Relaxed structures from a DFT study of Be on Si's site at the perfect screw dislocation in Si (Fd-3m)

They can include metastable forms and reference structures, such as a clean host or a free molecule. Learned potentials proposed many of the starting structures, and made any amorphous part.

The defect in the dipole's cell (BeSi575, charge -2), relaxed in r2SCAN:
576
Lattice="20.3435 -18.8596 1.9249 19.8426 18.8596 -1.9245 0 0 15.3992" pbc="T T T"
Si 28.896 9.805 -0.95
Si 13.284 8.969 -0.69
Si 26.66 9.065 -0.728
Si 13.279 6.613 -0.625
Si 15.504 9.777 -0.552
Si 24.412 13.007 -0.572
Si 17.764 5.877 -0.459
Si 24.445 5.924 -0.526
Si 19.973 9.041 -0.491
Si 22.196 9.844 -0.532
Si 15.501 12.136 -0.522
Si 22.188 12.203 -0.483
Si 19.983 6.684 -0.447
Si 17.72 12.939 -0.445
Si 17.793 3.523 -0.318
Si 17.695 15.295 -0.318
Si 19.908 16.107 -0.293
Si 13.57 -0.455 0.049
Si 15.735 0.363 -0.028
Si 39.051 0.388 0.006
Si 19.844 18.46 -0.05
Si 5.593 0.441 0.08
Si 28.809 0.54 0.286
Si 24.651 -3.501 0.395
Si 13.503 -2.815 0.36
Si 5.485 2.786 0.357
Si 34.39 3.414 0.384
Si 26.871 -2.689 0.535
Be 32.321 2.624 0.548
Si 11.319 -3.708 0.644
Si 7.717 3.51 0.607
Si 11.307 -6.027 0.72
Si 7.71 5.885 0.702
Si 29.146 -6.665 0.837
Si 30.031 6.652 0.855
Si 30.022 9.01 0.926
Si 9.055 -6.695 1.045
Si 9.925 6.656 1.049
Si 9.926 9.02 0.969
Si 31.36 -5.888 1.181
Si 27.775 5.992 1.178
Si 12.161 9.768 1.19
Si 25.55 9.845 1.244
Si 31.355 -3.512 1.267
Si 27.771 3.67 1.256
Si 14.41 5.847 1.347
Si 25.545 12.21 1.303
Si 6.762 -2.666 1.379
Si 12.205 2.678 1.35
Si 16.633 6.647 1.441
Si 23.328 6.705 1.409
Si 16.625 9.004 1.39
Si 23.32 9.063 1.376
Si 18.847 9.809 1.433
Si 14.379 12.924 1.39
Si 4.543 -3.488 1.501
Si 33.579 -2.764 1.521
Si 25.58 2.798 1.536
Si 14.425 3.488 1.493
Si 21.107 5.904 1.485
Si 18.836 12.165 1.474
Si 21.055 12.969 1.466
Si 10.285 -0.552 1.603
Si 18.919 2.736 1.64
Si 21.13 3.547 1.618
Si 21.025 15.324 1.603
Si 33.438 -0.41 1.742
Si 25.509 0.439 1.842
Si 23.344 -0.378 1.92
Si 2.193 0.417 1.905
Si 12.404 0.353 1.883
Si 18.991 0.385 1.905
Si 35.675 0.379 1.895
Si 16.784 -0.433 1.955
Si 6.674 -0.34 2.027
Si 19.149 -16.118 2.178
Si 21.362 -15.308 2.2
Si 21.282 -3.539 2.209
Si 16.831 -2.786 2.186
Si 35.636 2.73 2.217
Si 21.344 -12.952 2.332
Si 19.089 -6.703 2.338
Si 21.306 -5.893 2.348
Si 14.619 -3.594 2.29
Si 23.493 -2.721 2.254
Si 4.359 3.575 2.283
Si 16.86 -12.23 2.374
Si 23.562 -12.148 2.407
Si 16.874 -9.873 2.424
Si 23.565 -9.79 2.439
Si 19.092 -9.059 2.381
Si 14.63 -5.949 2.42
Si 14.657 -13.082 2.466
Si 25.792 -6.625 2.513
Si 10.154 -2.777 2.511
Si 31.171 3.45 2.452
Si 12.413 -9.103 2.623
Si 25.784 -8.981 2.576
Si 12.416 -6.753 2.631
Si 28.044 -3.487 2.58
Si 28.028 -5.856 2.7
Si 8.813 2.868 2.654
Si 31.14 5.802 2.713
Si 28.812 0.586 2.807
Si 8.709 0.561 2.93
Si 28.896 9.822 2.903
Si 7.936 -5.872 3.037
Si 11.059 5.851 3.043
Si 32.508 -6.74 3.104
Si 28.947 2.893 3.103
Si 26.665 9.067 3.149
Si 7.946 -3.502 3.154
Si 30.252 -2.757 3.215
Si 11.061 3.484 3.182
Si 13.284 6.638 3.23
Si 26.669 6.709 3.16
Si 13.277 9.001 3.165
Si 24.444 5.93 3.333
Si 15.504 9.785 3.298
Si 22.194 9.837 3.315
Si 15.494 12.142 3.326
Si 24.409 12.997 3.267
Si 34.705 -3.578 3.432
Si 17.758 5.869 3.388
Si 19.979 6.677 3.399
Si 19.971 9.034 3.356
Si 22.186 12.195 3.364
Si 17.714 12.946 3.406
Si 36.919 -2.775 3.545
Si 3.393 -2.719 3.483
Si 15.566 2.698 3.475
Si 17.782 3.512 3.527
Si 24.46 3.575 3.458
Si 17.688 15.303 3.534
Si 22.249 2.769 3.566
Si 19.902 16.11 3.562
Si 26.783 -0.328 3.714
Si 3.239 -0.377 3.819
Si 36.859 -0.419 3.763
Si 15.607 0.355 3.829
Si 22.294 0.417 3.832
Si 32.501 0.387 3.824
Si 39.072 0.387 3.829
Si 19.825 18.461 3.823
Si 13.381 -0.462 3.931
Si 20.105 -0.402 3.86
Si 5.405 0.436 3.898
Si 22.492 -16.092 4.099
Si 18.018 -15.351 4.14
Si 17.952 -3.572 4.126
Si 20.163 -2.755 4.104
Si 30.389 -0.533 4.125
Si 24.642 -3.483 4.242
Si 13.49 -2.807 4.208
Si 5.472 2.795 4.208
Si 34.503 3.477 4.227
Si 18.002 -12.994 4.271
Si 24.686 -12.931 4.334
Si 20.22 -12.183 4.266
Si 20.219 -9.825 4.307
Si 22.441 -9.017 4.349
Si 15.753 -6.735 4.332
Si 22.439 -6.657 4.298
Si 17.97 -5.928 4.256
Si 13.524 -12.266 4.422
Si 15.75 -9.093 4.362
Si 24.661 -5.846 4.393
Si 26.86 -2.657 4.358
Si 32.258 2.713 4.354
Si 26.909 -12.148 4.505
Si 13.534 -9.911 4.5
Si 26.911 -9.793 4.518
Si 11.258 -3.532 4.458
Si 7.657 3.685 4.493
Si 11.266 -5.907 4.555
Si 7.669 6.005 4.568
Si 29.148 -6.679 4.691
Si 30.024 6.65 4.687
Si 29.14 -9.038 4.764
Si 9.93 9.029 4.821
Si 30.017 9.01 4.772
Si 9.05 -6.675 4.904
Si 9.922 6.67 4.894
Si 31.4 -6.012 5.014
Si 27.807 5.882 5.042
Si 31.412 -3.691 5.084
Si 27.813 3.506 5.129
Si 12.159 9.782 5.067
Si 25.534 9.869 5.092
Si 6.772 -2.698 5.199
Si 12.214 2.648 5.228
Si 14.41 5.833 5.194
Si 16.627 9 5.236
Si 23.314 9.065 5.227
Si 25.531 12.223 5.157
Si 14.381 12.922 5.248
Si 4.55 -3.505 5.338
Si 14.434 3.47 5.346
Si 21.099 5.907 5.335
Si 16.633 6.641 5.29
Si 23.318 6.708 5.26
Si 18.849 9.807 5.28
Si 18.841 12.166 5.319
Si 21.062 12.972 5.312
Si 33.597 -2.798 5.366
Si 25.584 2.79 5.388
Si 21.037 15.33 5.448
Si 8.69 0.531 5.451
Si 18.909 2.737 5.487
Si 21.12 3.551 5.466
Si 6.571 -0.373 5.731
Si 33.653 -0.435 5.663
Si 18.969 0.384 5.731
Si 25.693 0.444 5.659
Si 16.78 -0.436 5.759
Si 23.468 -0.371 5.761
Si 2.191 0.415 5.803
Si 35.824 0.366 5.756
Si 12.302 0.322 5.877
Si 19.164 -16.122 6.019
Si 21.375 -15.316 6.048
Si 16.824 -2.787 6.026
Si 14.614 -3.599 6.135
Si 21.291 -3.53 6.063
Si 23.507 -2.714 6.113
Si 35.66 2.707 6.09
Si 4.358 3.574 6.14
Si 21.35 -12.959 6.178
Si 16.873 -12.22 6.221
Si 19.094 -9.054 6.232
Si 19.092 -6.697 6.191
Si 21.311 -5.887 6.2
Si 14.651 -13.025 6.315
Si 23.569 -12.155 6.257
Si 16.873 -9.862 6.273
Si 23.565 -9.798 6.288
Si 14.629 -5.954 6.26
Si 12.406 -9.098 6.442
Si 25.791 -9.013 6.42
Si 12.407 -6.74 6.433
Si 25.788 -6.65 6.356
Si 28.012 -3.494 6.402
Si 8.822 2.754 6.36
Si 31.133 3.475 6.431
Si 28.012 -5.861 6.543
Si 10.164 -2.886 6.505
Si 30.363 -0.568 6.647
Si 31.13 5.845 6.559
Si 10.267 -0.579 6.78
Si 28.892 9.812 6.75
Si 7.919 -5.866 6.897
Si 30.26 -2.875 6.927
Si 11.042 5.847 6.885
Si 32.502 -6.722 7.002
Si 7.916 -3.5 7.034
Si 11.03 3.478 7.004
Si 26.658 6.722 6.966
Si 13.284 8.968 7.008
Si 26.657 9.071 6.973
Si 28.918 2.766 7.082
Si 13.279 6.612 7.073
Si 15.505 9.774 7.145
Si 24.412 13.008 7.128
Si 17.764 5.877 7.241
Si 24.441 5.926 7.175
Si 19.973 9.041 7.209
Si 22.196 9.844 7.168
Si 15.502 12.132 7.175
Si 22.187 12.203 7.217
Si 34.703 -3.583 7.294
Si 3.413 -2.72 7.324
Si 15.582 2.706 7.334
Si 24.453 3.57 7.306
Si 19.983 6.684 7.253
Si 17.72 12.937 7.253
Si 36.916 -2.778 7.407
Si 22.241 2.768 7.408
Si 17.792 3.522 7.382
Si 17.697 15.293 7.383
Si 19.909 16.107 7.406
Si 32.4 0.329 7.551
Si 22.29 0.414 7.636
Si 13.57 -0.455 7.749
Si 3.369 -0.376 7.677
Si 20.084 -0.403 7.686
Si 26.671 -0.366 7.708
Si 36.864 -0.427 7.674
Si 15.735 0.363 7.672
Si 39.056 0.387 7.704
Si 19.846 18.459 7.652
Si 5.594 0.441 7.779
Si 20.154 -2.754 7.95
Si 22.49 -16.09 7.96
Si 18.032 -15.342 7.977
Si 17.943 -3.567 7.973
Si 28.79 0.539 7.986
Si 18.007 -12.988 8.12
Si 20.226 -12.182 8.111
Si 22.438 -6.663 8.148
Si 17.963 -5.924 8.105
Si 24.647 -3.502 8.094
Si 13.504 -2.814 8.059
Si 5.487 2.786 8.057
Si 34.523 3.464 8.085
Si 24.688 -12.929 8.193
Si 20.22 -9.826 8.154
Si 15.748 -9.088 8.215
Si 22.441 -9.02 8.197
Si 15.744 -6.73 8.183
Si 24.66 -5.861 8.24
Si 26.868 -2.692 8.237
Si 32.3 2.652 8.217
Si 13.522 -12.24 8.285
Si 13.52 -9.875 8.349
Si 11.319 -3.706 8.344
Si 7.718 3.509 8.307
Si 26.904 -12.128 8.403
Si 26.908 -9.777 8.395
Si 11.306 -6.025 8.419
Si 7.71 5.884 8.402
Si 29.145 -6.667 8.537
Si 29.144 -9.031 8.616
Si 30.02 6.661 8.558
Si 30.021 9.021 8.628
Si 9.054 -6.689 8.748
Si 9.925 6.655 8.748
Si 9.925 9.019 8.669
Si 31.36 -5.895 8.881
Si 27.766 6.001 8.88
Si 12.161 9.764 8.889
Si 25.548 9.847 8.946
Si 31.352 -3.521 8.975
Si 27.761 3.681 8.959
Si 14.409 5.847 9.046
Si 25.544 12.212 9.004
Si 6.762 -2.665 9.079
Si 12.205 2.678 9.05
Si 16.632 6.648 9.14
Si 23.327 6.706 9.111
Si 16.625 9.005 9.089
Si 23.319 9.064 9.077
Si 18.846 9.809 9.133
Si 14.381 12.914 9.087
Si 4.543 -3.488 9.201
Si 33.584 -2.796 9.224
Si 25.572 2.797 9.237
Si 14.425 3.488 9.193
Si 21.106 5.904 9.186
Si 18.836 12.165 9.175
Si 21.055 12.969 9.165
Si 10.285 -0.551 9.303
Si 18.917 2.736 9.341
Si 21.129 3.547 9.32
Si 21.025 15.324 9.304
Si 33.465 -0.452 9.506
Si 25.506 0.437 9.545
Si 23.34 -0.38 9.619
Si 2.194 0.416 9.604
Si 12.404 0.353 9.583
Si 18.99 0.385 9.606
Si 35.694 0.361 9.605
Si 16.783 -0.433 9.655
Si 6.674 -0.339 9.726
Si 19.15 -16.12 9.875
Si 21.364 -15.307 9.898
Si 21.28 -3.54 9.908
Si 16.831 -2.786 9.886
Si 21.344 -12.952 10.031
Si 19.087 -6.703 10.037
Si 21.305 -5.895 10.048
Si 14.619 -3.593 9.99
Si 23.491 -2.723 9.955
Si 35.647 2.705 9.969
Si 4.359 3.574 9.982
Si 16.876 -12.227 10.072
Si 23.562 -12.149 10.106
Si 16.871 -9.868 10.123
Si 23.564 -9.79 10.139
Si 19.093 -9.061 10.08
Si 14.63 -5.948 10.12
Si 14.651 -13.031 10.164
Si 25.791 -6.627 10.212
Si 10.154 -2.775 10.211
Si 12.414 -9.098 10.325
Si 25.784 -8.982 10.276
Si 12.416 -6.749 10.331
Si 28.043 -3.491 10.281
Si 31.173 3.466 10.28
Si 28.027 -5.859 10.4
Si 8.814 2.868 10.354
Si 31.151 5.834 10.41
Si 28.812 0.562 10.51
Si 8.709 0.561 10.63
Si 28.896 9.825 10.608
Si 7.934 -5.867 10.739
Si 11.059 5.851 10.743
Si 32.508 -6.745 10.804
Si 28.917 2.868 10.801
Si 7.945 -3.498 10.855
Si 30.25 -2.763 10.92
Si 11.061 3.484 10.882
Si 13.284 6.638 10.93
Si 26.67 6.709 10.87
Si 13.277 9.001 10.866
Si 26.665 9.068 10.85
Si 24.444 5.93 11.034
Si 15.504 9.786 10.998
Si 22.193 9.838 11.016
Si 15.494 12.142 11.029
Si 24.409 12.997 10.967
Si 34.71 -3.592 11.141
Si 17.758 5.87 11.089
Si 19.978 6.677 11.099
Si 19.97 9.034 11.056
Si 22.186 12.196 11.064
Si 17.714 12.946 11.106
Si 36.921 -2.78 11.247
Si 3.392 -2.718 11.183
Si 15.565 2.698 11.175
Si 17.781 3.513 11.227
Si 24.463 3.575 11.164
Si 17.687 15.302 11.239
Si 22.251 2.768 11.266
Si 19.9 16.11 11.262
Si 26.777 -0.336 11.417
Si 3.239 -0.377 11.519
Si 36.865 -0.426 11.485
Si 15.607 0.355 11.53
Si 22.296 0.417 11.534
Si 39.074 0.385 11.53
Si 19.824 18.461 11.528
Si 13.381 -0.462 11.631
Si 20.106 -0.402 11.56
Si 5.405 0.436 11.598
Si 32.505 0.363 11.558
Si 22.492 -16.093 11.798
Si 18.025 -15.351 11.837
Si 17.953 -3.572 11.826
Si 20.164 -2.755 11.804
Si 30.385 -0.546 11.844
Si 24.64 -3.486 11.941
Si 13.49 -2.806 11.909
Si 5.471 2.796 11.908
Si 18 -12.993 11.979
Si 24.685 -12.931 12.034
Si 20.221 -12.184 11.967
Si 20.218 -9.826 12.008
Si 22.44 -9.019 12.049
Si 15.754 -6.733 12.033
Si 22.438 -6.659 11.998
Si 17.971 -5.927 11.957
Si 34.512 3.466 11.964
Si 13.539 -12.254 12.143
Si 15.754 -9.091 12.066
Si 24.66 -5.849 12.093
Si 26.859 -2.665 12.06
Si 32.281 2.679 12.14
Si 26.908 -12.15 12.205
Si 13.537 -9.9 12.204
Si 26.91 -9.794 12.218
Si 11.258 -3.531 12.158
Si 7.657 3.685 12.193
Si 11.266 -5.907 12.256
Si 7.669 6.005 12.268
Si 29.147 -6.683 12.391
Si 30.034 6.638 12.412
Si 29.139 -9.041 12.464
Si 9.93 9.029 12.521
Si 30.02 9.001 12.468
Si 9.049 -6.672 12.604
Si 9.922 6.67 12.594
Si 31.399 -6.016 12.713
Si 27.815 5.873 12.743
Si 31.414 -3.698 12.786
Si 12.158 9.783 12.767
Si 25.535 9.868 12.794
Si 6.771 -2.697 12.9
Si 12.214 2.649 12.928
Si 27.839 3.497 12.861
Si 14.409 5.834 12.894
Si 16.626 9.002 12.938
Si 23.314 9.065 12.927
Si 25.531 12.222 12.857
Si 4.549 -3.504 13.038
Si 14.434 3.471 13.047
Si 21.1 5.907 13.034
Si 16.632 6.643 12.99
Si 23.319 6.707 12.962
Si 18.849 9.808 12.981
Si 18.84 12.166 13.02
Si 14.38 12.925 12.951
Si 21.062 12.973 13.013
Si 33.6 -2.805 13.064
Si 25.597 2.79 13.088
Si 21.035 15.33 13.149
Si 8.69 0.531 13.152
Si 18.91 2.737 13.186
Si 21.121 3.551 13.166
Si 33.645 -0.457 13.405
Si 6.57 -0.373 13.431
Si 18.97 0.385 13.431
Si 25.7 0.445 13.367
Si 16.78 -0.435 13.458
Si 23.474 -0.37 13.462
Si 2.191 0.415 13.503
Si 35.81 0.372 13.46
Si 12.301 0.322 13.577
Si 19.16 -16.125 13.726
Si 21.372 -15.317 13.744
Si 16.825 -2.786 13.726
Si 14.615 -3.599 13.835
Si 21.292 -3.53 13.763
Si 23.509 -2.714 13.814
Si 35.652 2.71 13.845
Si 4.355 3.573 13.838
Si 21.349 -12.961 13.881
Si 16.873 -12.223 13.929
Si 19.094 -9.055 13.934
Si 19.092 -6.698 13.892
Si 21.312 -5.887 13.9
Si 14.652 -13.033 14.037
Si 23.568 -12.157 13.956
Si 16.874 -9.864 13.978
Si 23.563 -9.8 13.988
Si 14.63 -5.954 13.962
Si 12.407 -9.1 14.15
Si 25.789 -9.016 14.12
Si 12.408 -6.742 14.133
Si 25.786 -6.655 14.056
Si 28.012 -3.501 14.102
Si 8.821 2.754 14.06
Si 28.008 -5.866 14.243
Si 10.164 -2.886 14.205
Si 31.235 3.417 14.275
Si 31.134 5.792 14.267
Si 30.398 -0.575 14.364
Si 10.267 -0.58 14.48
Si 7.919 -5.866 14.597
Si 30.255 -2.874 14.619
Si 11.042 5.847 14.585
Si 32.502 -6.721 14.703
Si 7.915 -3.501 14.733
Si 11.029 3.479 14.704
Si 26.663 6.716 14.667
Si 28.975 2.77 14.796
Si 34.699 -3.581 14.999
Si 3.412 -2.72 15.025
Si 15.582 2.706 15.034
Si 24.459 3.568 15.004
Si 36.912 -2.774 15.108
Si 22.245 2.768 15.106
Si 32.396 0.46 15.197
Si 22.293 0.414 15.336
Si 3.368 -0.376 15.377
Si 20.086 -0.403 15.385
Si 26.687 -0.361 15.412
Si 36.857 -0.423 15.374
Si 20.155 -2.754 15.65
Si 22.485 -16.091 15.66
Si 18.022 -15.35 15.68
Si 17.944 -3.567 15.672
Si 18.005 -12.994 15.828
Si 20.222 -12.184 15.812
Si 22.438 -6.664 15.848
Si 17.964 -5.923 15.806
Si 24.688 -12.93 15.893
Si 20.22 -9.828 15.856
Si 15.747 -9.09 15.918
Si 22.44 -9.021 15.897
Si 15.746 -6.733 15.884
Si 24.66 -5.861 15.94
Si 13.516 -12.252 16.006
Si 26.903 -12.128 16.103
Si 13.523 -9.887 16.051
Si 26.908 -9.777 16.095
Si 29.144 -9.029 16.316
